MgPb4S4Se (P3m1)
functional: r2SCAN+rVV10
computed band-gap energy: 1.1 eV

Rh2Se4Zn (Fd-3m), temperature: 300
functional: r2SCAN+rVV10
κph ∥ c (300 K, BTE, r2SCAN): 14.87 W/(m·K)

Cs2Hg2MgTe4 (C2/c)
functional: HSE06
computed direct band gap: 2.24 eV
computed band gap with SOC: 1.89 eV

Br5Ge2Li (C2/m)
functional: r2SCAN+rVV10
magnetic moment per atom: 0.0 Bohr magnetons per atom

AgLaSe2 (P-42_1m)
functional: r2SCAN+rVV10
formation energy per atom: -1.5 eV atom⁻¹

AsCsO3Sr (P2_13)
functional: r2SCAN
formation energy per atom: -2.2 eV atom⁻¹

PoSe3 (20-1) surface (P2_1/m)
functional: r2SCAN+rVV10
remark: perhaps lowered by a distortion
γ_surf: 0.2 J/m²

Bi2HfO4Se (P2_1/c)
functional: r2SCAN+rVV10
magnetic moment per atom: 0.0 Bohr magnetons per atom

CaCdEuSb2 (Cmc2_1)
functional: HSE06
computed direct band gap: 0.80 eV

Pb5MnTi4O15 (P4)
functional: r2SCAN
formation energy per atom: -2.4 eV atom⁻¹

BaMo3N6 (P-62m)
functional: r2SCAN
remark: the magnetic order is undecided
magnetic moment per atom: 0.0 Bohr magnetons per atom

vanadium(II) oxide (P-6m2)
functional: r2SCAN+U
maximum local moment m_max: 1.93 Bohr magnetons
saturation magnetization: 0.00 T
energy of the lowest non-ferromagnetic order relative to the ferromagnetic state: -563 meV per magnetic atom